DFT results

We ran optB88-vdW on monoclinic ordered Sn$_{0.25}$Ge$_{0.5}$Si$_{0.25}$O$_{2}$ [No. 6] (remark: doubtful: it includes the strain energy of another functional's geometry) and found that its formation energy is -1.86 eV per atom. When monoclinic Ti$_{3}$F$_{6}$Br$_{5}$Cl [No. 5] is calculated with r2SCAN+D3(BJ)-ATM, the formation energy is -2.59 eV per atom. We ran DFT (PBEsol) on hexagonal intermetallic LuAl$_{3}$ [No. 194] and found that its formation energy is -0.40 eV per atom. We ran DFT (r2SCAN) on cubic magnesium aluminum tantalum oxide Mg$_{2}$AlTaO$_{6}$ [No. 225] (remark: doubtful: it includes the strain energy of another functional's geometry) and found that its formation energy is -2.69 eV per atom.